r²SCAN molecular dynamics gives the recoil ejection of S from the surface of initially bare Mo(100), then modified (added S: 7.6 per nm²) (kick along the outward normal to the S atom, which has 5 S-Mo bonds to the surface and is outermost, 0.79 nm² cell at 0 K, one trajectory after a recoil of 5.938 eV) a S kinetic energy perpendicular to the surface at 9 fs of 5.15 eV, a S kinetic energy perpendicular to the surface at 19.42 fs of 3.52 eV, a S kinetic energy perpendicular to the surface at 32.62 fs of 1.94 eV, a S kinetic energy perpendicular to the surface at 47.56 fs of 1.07 eV, a S kinetic energy perpendicular to the surface at 71.45 fs of 0.61 eV and a S kinetic energy perpendicular to the surface at 101.17 fs of 0.40 eV.